First-principles data

- RuNiCu9Al (space group P3m1), neutral vacant copper site (VCu) (next to 8 Cu), supercell of 36 atoms: optB88-vdW mean density of states in a window of roughly ±0.4 eV centred on EF 0.640 states/eV per atom
- PdIn2 (space group I4/mcm): OFR2 mean density of states in a window of roughly ±0.4 eV centred on EF 0.396 states/eV per atom